First-principles data

Vac_Ga in monoclinic Ga2O3 (Ga site, CN = 4 (O), d_avg = 1.84 Å, M = 2 μB (q = -1), 1 μB (q = -2), metastable at q = -2) was studied in DD-r²SCAN (remark: one charge is never the lowest (negative U); such barriers missed their lab check, and real ones can be far lower), where its Marcus activation energy for electron capture by the defect in charge state -1 equals 0.23 eV. A Vac_Zn-H_i pair in InGaZnO4 in P2/m, no. 10 (cation-ordered structure, total magnetic moment 1 μB for q = +2 and 0 μB for q = +1) was studied in r2SCAN (remark: one charge would lose its carrier to a band; from an extrapolated curve; such barriers missed their lab check, and real ones can be far lower), where its Marcus activation energy for electron capture by the defect in charge state +2 equals 0.67 eV, its classical h⁺ capture barrier (CCD curve crossing, q_initial = +1) equals 0.32 eV and its Marcus-theory energy barrier to hole capture, initial charge +1 equals 0.33 eV. Within HISS, F_i in monoclinic ZrO2 (N↑ − N↓ equivalent to 1 μB at q = 0 and 0 μB at q = -1, higher-lying local minimum at q = -1) (remark: the host also self-traps holes; such barriers missed their lab check, and real ones can be far lower) is found to have a Marcus-theory energy barrier to hole capture, initial charge -1 of 0.03 eV. Within HISS, interstitial Hf in monoclinic HfO2 in P21/c (net spin 0 μB at charge +4 and 1 μB at charge +3) (remark: an unsure charge correction; the host also self-traps holes; such barriers missed their lab check, and real ones can be far lower) is found to have a Marcus-theory energy barrier to hole capture, initial charge +3 of 2.40 eV. Within DD-r²SCAN, Ca_Al in α-Al2O3 (μ_tot(q = +2) = 3 μB, μ_tot(q = +1) = 2 μB) (remark: the spin is unsure; the carrier changes its orbital on the way; such barriers missed their lab check, and real ones can be far lower) is found to have a Marcus-theory energy barrier to hole capture, initial charge +1 of 0.02 eV. A C_Si-Vac_Si pair in Si (μ_tot(q = 0) = 0 μB, μ_tot(q = -1) = 1 μB) was studied in r2SCAN (remark: the spin is unsure; may be a broken-symmetry spin state; other motions may carry the capture; such barriers missed their lab check, and real ones can be far lower), where its Marcus activation energy for electron capture by the defect in charge state 0 equals 0.24 eV. Within HSE06, Re on Ga's site in wurtzite GaN in P63mc (net spin 0 μB at charge +4 and 1 μB at charge +3) (remark: an unsure charge correction; such barriers missed their lab check, and real ones can be far lower) is found to have a Marcus activation energy for electron capture by the defect in charge state +4 of 2.36 eV, a classical h⁺ capture barrier (CCD curve crossing, q_initial = +3) of 0.07 eV and a Marcus-theory energy barrier to hole capture, initial charge +3 of 0.07 eV. Pt_i in low quartz (SiO2) (μ_tot(q = +1) = 1 μB, μ_tot(q = 0) = 0 μB) was studied in HSE06 (remark: such barriers missed their lab check, and real ones can be far lower), where its Marcus activation energy for electron capture by the defect in charge state +1 equals 1.01 eV, its classical h⁺ capture barrier (CCD curve crossing, q_initial = 0) equals 1.14 eV and its Marcus-theory energy barrier to hole capture, initial charge 0 equals 0.59 eV.